Calculated properties

Formula & Symmetry & System & Functional & Result & experiment \\
\hline
FeAlO$_{4}$ & P2$_{1}$/c, monoclinic & - & DFT (r2SCAN) & maximum local moment m$_{max}$ 2.21 μ_B; μ_0M_s 0.00 T; FM stabilisation energy against the most favourable competing order -12 meV per magnetic atom & - \\
CuAu-I Ga$_{0.5}$Al$_{0.5}$As & - & - & an optimally tuned hybrid (PBE-based, with a spin-orbit correction) & offset of the lowest direct gap above the band gap, calculated with the optimally tuned hybrid 0.10 eV & - \\
LiLa$_{16}$Cu$_{15}$Sb$_{32}$ & I-42m, tetragonal & - & r2SCAN+rVV10 & ΔH$_{f}$ -0.86 eV atom⁻¹ & - \\
TaGe & Pnma, orthorhombic & - & DFT (r2SCAN) & incompressibility 161 GPa & - \\
Ag$_{2}$MgGeS$_{4}$ & I-4, tetragonal & - & hybrid DFT (HSE06) & calculated E$_{gap}$ 2.46 eV & - \\
Nb$_{3}$Te$_{4}$S$_{2}$ & C2/m, monoclinic & - & r2SCAN+D4 & incompressibility 33 GPa & - \\
BiSb$_{2}$Se$_{4}$ & Cmcm, orthorhombic & - & HSE06 with spin-orbit coupling & HSE06 band gap reduction due to spin-orbit coupling 0.00 eV & - \\
Cu2CdSnSeS3 & Cm & interstitial Fe & the study of a defect (r2SCAN, against HSE06's band edges) & defect formation energy E$_{f}$ (E$_{F}$ at midgap, most favorable chemical potentials) 2.07 eV; energy to form the interstitial from its elemental reservoir at a mid-gap Fermi level 1.57 eV & - \\
AgCuSe2 & C2/m & - & hybrid DFT (HSE06) & calculated E$_{gap}$ 0.00 eV & - \\
trirutile-type NiSb$_{2}$O$_{6}$ & - & neutral point defect V$_{\mathrm{O}}$, O-rich chemical potentials & DFT (r2SCAN) & E$_{f}$ 3.85 eV & - \\
BaSm5Al3Si9ON20 & P1 & - & DFT (r2SCAN) & volume 12.3 Å³ per atom & - \\
Zr$_{5}$CuBi$_{3}$ & P6$_{3}$/mcm, hexagonal & (11-20) surface plane & DFT (r2SCAN) & surface energy σ 1.23 J/m2 & - \\
ZnGa$_{2}$GeN$_{4}$ & Pmn2$_{1}$, orthorhombic & (110) surface plane & r2SCAN+rVV10 & ionization potential (IP) 5.95 eV & - \\
BiMg$_{2}$O$_{4}$ & Fd-3m, cubic & - & DFT (r2SCAN) & E$_{form}$ of the lowest-energy stoichiometric antisite pair 1.54 eV & - \\
Li2MgF4 & P4122 & - & DFT (r2SCAN) & volume 10.0 Å³ per atom & - \\
MoN & P6$_{3}$/mmc, hexagonal & - & DFT (r2SCAN) & mass per unit volume 9.14 g/cc; E$_{coh}$ per atom 5.71 eV atom⁻¹; total DOS at the Fermi energy 0.34 per eV per atom & MoN (hexagonal): density = 9.2 g/cm³ (298 K) \\